SnSi4C5 (R3m), neutral C vacancy (site 2 of 5), 40-atom cell, from the pure elements; DFT (PBEsol); formation energy: -0.1 eV
Nb2CN (Imm2), neutral N vacancy, 32-atom cell, from the pure elements; PET-OMat-S (machine-learned potential); formation energy: 3.8 eV
Sb4SSeTe4 (P1, no. 1), neutral native Se interstitial (Se_i), 30-site supercell, all Δμ = 0 relative to the elemental phases; PBE+D3(BJ); formation energy: 1.2 eV
Hf2Zr2C3N (R3m, no. 160), neutral C-on-N antisite (C_N), 32-site supercell, all Δμ = 0 relative to the elemental phases; LAK (remark: doubtful: it includes the strain energy of another functional's geometry); formation energy: 1.9 eV
In2Ga2P3As (Pmm2), neutral In-on-As antisite, 32-atom cell, from the pure elements; DFT (PBEsol); formation energy: 2.1 eV
Al4C3 (C2/m, no. 12), neutral C vacancy (V_C) (6-fold site), in-plane strain: +1.2% biaxial, plane: (11-20), cell size: 28 atoms, μ_Al at the Al-rich limit; MACE-MPA-0 (machine-learned potential); formation energy: 1.2 eV
HfTa4C5 (C2/m, no. 12), neutral H interstitial (H_i), 30-site supercell, all Δμ = 0 relative to the elemental phases; DFT (PBE) (remark: doubtful: it includes the strain energy of another functional's geometry); formation energy: 2.0 eV
rhombohedral BiFeO3 (R3c, no. 161), neutral Bi-on-Fe antisite (Bi_Fe), 30-site supercell, all Δμ = 0 relative to the elemental phases; DFT-LDA (remark: doubtful: it includes the strain energy of another functional's geometry); formation energy: 1.8 eV
ordered W0.5Mo0.5Si2 (Cmmm, no. 65), neutral W vacancy (V_W), 48-site supercell, all Δμ = 0 relative to the elemental phases; DFT-LDA; formation energy: 3.3 eV
TiSi2C3 (I-4m2, no. 119), neutral Ti vacancy (V_Ti), 54-site supercell, all Δμ = 0 relative to the elemental phases; MACE-MPA-0 (machine-learned potential); formation energy: 4.9 eV
TiTaCN (R3m), neutral N-on-C antisite, 28-atom cell, from the pure elements; DFT (PBEsol); formation energy: -1.3 eV
Sb2Te3, neutral Te vacancy (V_Te) (6-fold site) in a sheet, -2% in-plane biaxial strain, 45-atom supercell, Sb-rich conditions; PET-OMat-S+D3(BJ) (machine-learned potential); formation energy: 1.8 eV
CsFeSe2 (Immm, no. 71), neutral Se vacancy (V_Se) (2-fold site), 32-site supercell, all Δμ = 0 relative to the elemental phases; PET-OMat-S (machine-learned potential); formation energy: 1.8 eV
NbSe2, neutral Nb vacancy (V_Nb) in a sheet, selenium-rich, 36 atoms/cell; DFT-LDA; formation energy: 2.7 eV
TaSi3C4 (P3m1), neutral C vacancy (site 1 of 4), 32-atom cell, from the pure elements; DFT (PBE) (remark: doubtful: it includes the strain energy of another functional's geometry); formation energy: 0.5 eV
AlGaB4N6 (Pm), neutral F interstitial, 24-atom cell, from the pure elements; DFT-LDA (remark: doubtful: it includes the strain energy of another functional's geometry); formation energy: 2.1 eV